Calculated properties

| Crystal | System | Theory | Remark | Result |
|---|---|---|---|---|
| the reaction SiF3I* → SiF3* + I* on Si-terminated PtSi(011) (axes b < a < c) | - | RPBE//rev-vdW-DF2 | not checked against measurements | reaction energy (each species adsorbed separately) -1.44 eV |
| thermal atomic layer deposition of IrAl from Ir(CH2CHCH2)3, followed by AlI3 and then H2, on the mixed Al/Ir-terminated IrAl(110) surface | doses: 10 Pa for 2 s then 100 Pa for 10 s then 100 Pa for 10 s, with 5 s purges | a mean-field microkinetic model on rev-vdW-DF2 (worse than guessing on published processes) | this model missed its lab check; the model has no sink for the precursor's carbon, so any that stays limits growth; no growth of IrAl; that may be false, as this functional puts deposition too far uphill | net Al growth per cycle (100 °C) 0.00 atoms/nm²; net Ir growth per cycle (100 °C) 0.00 atoms/nm² |
| electron-induced heterolytic cleavage RuOF3 → RuF3⁺ + O⁻ in the gas phase | - | ωB97M-V//ωB97X-D3(BJ) | not checked against measurements; unsure, as CCSD(T) disagrees; a ground state's spin is unsure | thermochemical threshold energy at 0 K 12.97 eV |
| HfO2 (amorphous, 6.7 surface OH per nm²) | C atom (bonded to 2 O and C) of intact adsorbed tBuCOOH, adsorbed at an areal density of 0.84/nm² | r²SCAN ΔSCF on r²SCAN+rVV10 geometries | not checked against measurements; one small patch, and a learned potential made the glass; at best metastable, as a reacted form is lower; less sure, as electrons probably drifted into a level that the hole pulls down | core-level C 1s binding-energy shift (relative to C bonded to 2 O and C in gaseous tBuCOOH) -1.08 eV; final-state (screening) part of the C 1s shift (relative to C bonded to 2 O and C in gaseous tBuCOOH) -1.73 eV |
| amorphous oxide with a metal composition of In:Ga:Zn = 4:2:3 | O atom (bonded to 2 In, 1 Ga and 1 Zn; 3.50 Å from the defect) at an O vacancy holding one H (charge -1; as H on metal; the missing O was bonded to 1 In, 1 Ga and 1 Zn; nearest metals Zn at 1.8 Å, In at 1.8 Å, In at 2.8 Å, In at 2.9 Å and Ga at 3.1 Å) | DFT-r2SCAN | such values missed their lab check; a learned potential made the glass; metals trap two of the electrons, and in HSE06 such forms are almost never as stable as charge +1 | quadrupole coupling C_Q of ¹⁷O 3.22 MHz; field-gradient asymmetry η 0.61 |
| clean Ru(0001) | reaction RuCpEt(CO)2 → C9H9O2Ru* + H* (by C-H scission; RuCpEt(CO)2 = dicarbonyl(cyclopentadienyl)(ethyl)ruthenium) at a full inhibitor layer of aniline (bound by aniline → C6H6N* + ½ H2; 1.9 per nm²), surface cell area 1.57 nm² | optB88-vdW//r²SCAN+rVV10 | not checked against measurements | reaction energy (from the separated reactants to the adsorbed products) -1.40 eV |
| pristine (100) surface of TiN | reaction MoCp2H2 → MoH2(C5H5)* + C5H5* (MoCp2H2 = bis(cyclopentadienyl)dihydridomolybdenum) at a full inhibitor layer of acetylacetone (enol) (bound by Hacac → C5H7O2* + ½ H2; 3.4 per nm²), less one molecule per cell,, surface cell area 1.78 nm² | rev-vdW-DF2//r²SCAN+rVV10 | not checked against measurements; a structure isn't fully relaxed; from a constrained structure, not a true saddle; its electronic state is in doubt | transition-state energy (relative to the separated reactants) 3.49 eV; activation barrier (from the adsorbed state) 3.93 eV; shift of the transition-state energy by the inhibitor (inhibited less uninhibited surface, each at its best site) 5.16 eV |
| gas-phase dissociative ionization e⁻ + Cu(nacnac)(NH3) → Cu(nacnac) + NH3⁺ + 2 e⁻ | nacnac: N,N'-dimethyl-2,4-pentanediiminato | ωB97M-V//ωB97X-D3(BJ) | not checked against measurements | thermochemical threshold energy at 0 K 10.85 eV |
| gas-phase ion-pair formation e⁻ + WO2Me2 → WO2Me⁻ + CH3⁺ + e⁻ | - | PBE0-D3(BJ)//ωB97X-D3(BJ) | not checked against measurements | thermochemical threshold energy at 0 K 11.72 eV |
| the gas-phase reaction MoH2(EtCp)2 → MoH2(EtCp) + EtCp | - | ωB97M(2)//PBE0-D3(BJ) | not checked against measurements; far from the other functionals; a ground state's spin is unsure | reaction enthalpy at 298 K 542.3 kJ/mol |
| H interstitial defect in a low-density amorphous InGaZnO4 network (5.53 g cm⁻³) | sample #2 (168 atoms), Fermi level at the CBM, relative to ½H2 | HISS | a learned potential made the glass; the activation energy is too high, to judge by measurements | lowest formation energy plus long-range migration barrier (charge +1) 0.83 eV |
| B4 OZn | Al dopant on a Zn site paired with a Zn-site vacancy, charge +1, spin 1, about Cs symmetry, nucleus: O with 4 Zn at 1.95 to 1.98 Å, 3.03 Å from the atom with the most spin, mean of 2 alike | DFT-HSE06 | - | principal ¹⁷O hyperfine value (smallest in size) 0.90 MHz; principal ¹⁷O hyperfine value (middle in size) 0.94 MHz; principal ¹⁷O hyperfine value (largest in size) -7.26 MHz; core-polarization part of the isotropic ¹⁷O hyperfine coupling 2.25 MHz |
| otherwise H-covered Si(001)-2×1 | gain peak (mostly the symmetric Si-H stretch of SiH3 bonded to Ge) in the infrared difference spectrum (after less before, reacting groups only, field normal to the surface, 20 cm-1 line width) of the step SiH3CH3(g) → SiH3* + CH3* (at neighbouring atoms of two dimers in one row (bare Ge and bare Ge)), 2.4 nm² cell | r²SCAN+rVV10 | not checked against measurements; this method's intensities are noisy on Si and Ge, and weak ones by twofold or more; the product may have lower forms | infrared intensity gained (per cell, as that of one line of the same height) 29 km/mol |
| clean α-Al2O3(0001) | surface Al atom (bonded to 3 O, and to F of the adsorbate; 0.5 Å above the adsorbate-free surface's top heavy atom; one of 2 alike) beside reacted WF6 (split into F4W (on Al and O) and 2 × F (on Al)), adsorbed at an areal density of 0.73/nm² | r²SCAN ΔSCF on r²SCAN+rVV10 geometries | its lab check passed, but had no case like this; its calibration, in a metal, may not carry over; other products may be lower | core-level Al 2p3/2 binding energy (from the vacuum level of the adsorbate-free surface, calibrated to one measured line) 78.49 eV |
| HF on a hydroxylated hexagonal La2O3(0001) slab with 10.0 surface OH per nm² | 0.83 intact molecules per nm² | r²SCAN+rVV10 | one of several forms of this termination; the surface is metastable, as it has a lower form; at best metastable, as a reacted form is lower in r2SCAN+rVV10 | shortest hydrogen bond (F-H···O, from the adsorbate's H to the acceptor) 1.28 Å; largest change in F-H bond length on adsorption 0.154 Å |
| fluorinated monoclinic-phase ZrO2(-111) in a rearranged configuration with surface fluorine, at an adsorbed HF loading of 0.8/nm² | 1.33 nm² supercell | r²SCAN+rVV10 | a rebuilt layer, which a real surface needn't reach | highest occupied level of the slab's upper half (relative to vacuum) -9.54 eV; lowest unoccupied level of the slab's upper half (relative to vacuum) -4.49 eV |